First-principles data

| compound | space group | system | measured | functional | remark | result |
|---|---|---|---|---|---|---|
| W-Ti-Al compound WTi2Al | P42/mmc | - | - | DFT-r2SCAN | - | density ρ 7.979 g cm⁻³; average nearest-neighbor distance 2.557 angstrom; cell length a 4.994 angstrom; cell length c 5.116 angstrom; average nearest-neighbor distance at the 14-coordinate Ti site 2.931 angstrom |
| Rh-In compound RhIn2 | P4/mmm | - | - | PBEsol+DMFT | - | max. long-lived d moment (PM state) 0.052 μB; maximum equal-time d-shell moment 1.135 μB; mass enhancement m*/m 1.061 |
| Ti-Ta-Nb-Ir compound TiTaNbIr | F-43m | - | - | DFT-PBEsol | - | average volume per atom 15.8 Å³ per atom |
| ordered SrCdSi0.25Ge0.75 | I4mm | - | - | SevenNet-0 (machine-learned potential) | - | Voigt–Reuss–Hill shear modulus 14.70 GPa; VRH-averaged elastic modulus E 39.70 GPa; second-order elastic constant C11 59.46 GPa; second-order elastic constant C12 37.91 GPa; second-order elastic constant C13 35.79 GPa; second-order elastic constant C33 58.79 GPa |
| Hf-Ga compound HfGa5 | Cmmm | fixed HfAl5 cell | - | DFT-r2SCAN | - | average nearest-neighbor distance 2.813 angstrom; average nearest-neighbor distance at the 12-coordinate Ga site 2.870 angstrom |
| Ba2ZrTiSe6 | Fm-3m | - | - | DFT-HSE06 | doubtful: it includes the strain energy of another functional's geometry | formation enthalpy -1.70 eV per atom |
| ZrVRu2 | P4/mmm | - | - | HSE12s | - | net magnetization 0.32 μB/atom |
| CsRbLi4BiSb | Pmm2 | - | - | DFT-PBEsol | - | aggregate shear-wave velocity VS 1.608 km/s; Debye temperature ΘD from the average sound velocity 169.7 K |
| chromium boride (CrB3) | R-3m | - | - | DFT-r2SCAN | - | average volume per atom 7.9 Å³ per atom |
| Ba2CaGaO | P4/mmm | - | - | SevenNet-l3i5 (machine-learned potential) | - | highest zone-center phonon frequency of the computed cell 233.7 cm⁻¹ |
| rocksalt lead telluride | Fm-3m | - | band gap 0.31 eV (direct) | DD-RSH-CAM | - | calculated Eg 1.04 eV |
| ordered In0.5Ga0.5AsO4 | Immm | - | - | HISS | - | average volume per atom 10.0 Å³ per atom |